CoNiGeSi (Pmm2), (110) facet, 6.7 Å film; PBEsol; N(E) within ~0.2 eV of EF 0.702 states/eV per atom
dhcp Co (P6_3/mmc), (0001) facet, 4.0 Å film; PBE; magnetization M 1.68 μ_B/atom
Na2Mn3O7 (P-1), N_O (site 5 of 7), 1 in 14; r²SCAN (remark: doubtful: it includes the strain energy of another functional's geometry); substitution energy 4.24 eV
GaTaO4 (I41/amd), (110) surface, 6.8 Å film; r2SCAN+D3(BJ)+SOC; conduction band minimum below the vacuum level 4.23 eV